{"compound": "orthorhombic La1 O3 V1", "space_group": "Imma, #74", "method": "r2SCAN+U", "mean Bader charge (La) [e]": 2.13, "mean Bader charge (V) [e]": 1.93, "mean Bader charge (O) [e]": -1.35}